Calculated properties

| Compound | Case | Method | Remark | Result |
|---|---|---|---|---|
| low-density amorphous InGaZnO4 (5.24 g/cm³) | In atom (bonded to 5 O at 2.09 to 2.17 Å), defect-free, melt-quenched sample 3 | LAK on r²SCAN geometries | such values missed their lab check, which had only other elements; a learned potential made the glass | ¹¹⁵In NMR quadrupolar coupling parameter C_Q 245 MHz |
| extra Mg atom in organosilicate glass (SiCOH) with one methyl group to each Si | charge q = +1, E_F − E_VBM = E_g/2, mean of the per-cell minimum-energy sites | r2SCAN | not checked against measurements; the glass is a bond-switching model | heat of solution relative to bulk Mg 1.04 eV; incorporation energy relative to an isolated Mg atom -0.67 eV |